At the WC level, tungsten at the niobium position in Zr3NbC2N2 (space group R-3m) (1 in 4) shows an average DOS within approximately ±0.4 eV of the Fermi level of 0.309 states/eV per atom.

According to TM, the (1 0 0) surface of Ba2YO3F (space group P4/nmm) (6.5 Å film) (remark: doubtful: it includes the strain energy of another functional's geometry) has a surface energy per unit area of 0.8 J/m^2.

According to DFT-PBEsol, neutral interstitial fluorine in ordered Hf0.5Ti0.5Se2 (space group Imma) (24-atom cell, from the pure elements) has a formation energy E_f of -0.3 eV.

At the HSEsol level, the (1 0 0) surface of ordered Mg0.25Cd0.25Zn0.5O (space group I-4m2) (6.6 Å film) shows an ionisation energy of 5.3 eV.